Simulation summary

MS-PBEl predicts that Ag1 Co1 Sc2 (P4/mmm) (at 6 GPa) has an average volume per atom of 17.0 A^3/atom.